DFT results

When a (110)-oriented surface of TiGeO4 in C2/m (10.5-Å-thick slab) is calculated with r2SCAN+D3(BJ), the surface energy is 0.9 J/m2. We ran PET-MAD-S 1.6 (machine-learned potential) on a (110)-oriented surface of Sc-Ru-Zn compound Sc2RuZn2 in I4/mmm (6.8-Å-thick slab) and found that its surface energy is 1.5 J/m2. When a (010)-oriented surface of ordered In0.25Al0.75P0.75As0.25 in Cm (7.9-Å-thick slab) is calculated with r²SCAN, the surface energy is 0.9 J/m2. When a (010)-oriented surface of ordered Mg0.4Zn0.6S0.8Se0.2 in Cm (5.9-Å-thick slab) is calculated with HISS+SOC (remark: doubtful: it includes the strain energy of another functional's geometry), the surface energy is 0.6 J/m2. We ran HISS on a (001)-oriented surface of RuRhTe4 (ruthenium rhodium telluride) in P21/c (12.8-Å-thick slab) (remark: doubtful: it includes the strain energy of another functional's geometry) and found that its surface energy is 0.6 J/m2. When a (010)-oriented surface of Li2TlCl3 (lithium thallium chloride) in Immm (10.2-Å-thick slab) is calculated with r²SCAN, the surface energy is 0.2 J/m2. When a (11-20)-oriented surface of MgCuAs (magnesium copper arsenide) in P63mc (8.2-Å-thick slab) is calculated with PBEsol, the surface energy is 0.9 J/m2. When a (11-20)-oriented surface of Hf-Ag-Zn compound HfAgZn in P-6m2 (11.3-Å-thick slab) is calculated with HSE06 (remark: doubtful: it includes the strain energy of another functional's geometry), the surface energy is 1.6 J/m2. We ran MACE-MPA-0 (machine-learned potential) on the (110) surface of VIr8 in I4/mmm (11.4 Å film) and found that its surface energy is 2.5 J/m2. We ran r2SCAN+SOC on a (100)-oriented surface of RbAgHgTe2 (rubidium silver mercury telluride) in C2/m (6.9-Å-thick slab) (remark: doubtful: it includes the strain energy of another functional's geometry) and found that its surface energy is 0.2 J/m2. We ran PBEsol on a (110)-oriented surface of Sc-Zr-Fe compound ScZr2Fe in Pnma (7.7-Å-thick slab) and found that its surface energy is 1.9 J/m2. When a (100)-oriented surface of NbNiAs (niobium nickel arsenide) in Pnma (9.4-Å-thick slab) is calculated with HISS (remark: doubtful: it includes the strain energy of another functional's geometry), the surface energy is 2.6 J/m2.